{"formula": "FeB-type TiSi", "case": "neutral Ti self-interstitial, in the titanium-rich limit, using a cell of 32 atoms", "xc": "LDA", "remark": "doubtful: it includes the strain energy of another functional's geometry", "formation energy E_f [eV]": 4.2}
{"formula": "(100) monoclinic VReSi4 surface", "sg": "#12", "case": "film thickness 19.1 Å", "xc": "revPBE", "density of states within about 0.2 eV of the Fermi energy [states/eV per atom]": 0.357}
{"formula": "rh-In2O3", "xc": "r2SCAN", "arithmetic mean of the Voigt and Reuss shear moduli [GPa]": 68.58, "E_Hill [GPa]": 182.1, "elastic constant C11 [GPa]": 298.8, "elastic constant C12 [GPa]": 157.6, "elastic constant C13 [GPa]": 119.3, "elastic constant C33 [GPa]": 226.8, "experimental value": "In2O3 (phase not stated): Young's modulus 160.03 GPa (film, 298 K, crystallised by plasma bombardment at -800 V bias, on glass, 30 nm indentation depth, nanoindentation)"}
{"formula": "InGaSe2", "sg": "P-3m1", "case": "sheet, 2 layers", "xc": "LDA", "theoretical minimum direct band gap [eV]": 1.033}